DFT results

| Compound | Space group | Case | Theory | Remark | P$_{min}$ (q = -2, E$_F$ at VBM), lowest principal value of the elastic dipole tensor P$_{ij}$ (P > 0 for expansion) [eV] | Intermediate principal double-force moment of the defect (elastic dipole, positive = expansive), charge -2, Fermi level at the top of the valence band [eV] | Largest principal elastic dipole component, q = -2, Fermi level referenced to and set at the VBM (positive sign for lattice dilation) [eV] |
|---|---|---|---|---|---|---|---|
| monoclinic InGaZnO$_4$ | P2/m | hafnium–vacancy complex (Hf$_\text{In}$–V$_\text{In}$), ordered cation distribution, stable (not metastable) configuration for each charge state | DD-r²SCAN | not checked against measurements | -2.0 | 0.3 | 1.4 |